Calculated properties

We ran DFT (LDA) on CsI2Cl (R-3m) and found that its mixing energy relative to CsCl3 and CsI3 in the R-3m structure is 111.9 meV/atom.
When CsICl2 (caesium dichloroiodide) (R-3m) is calculated with DFT (LDA), the mixing energy relative to CsCl3 and CsI3 in the R-3m structure is -141.4 meV/atom.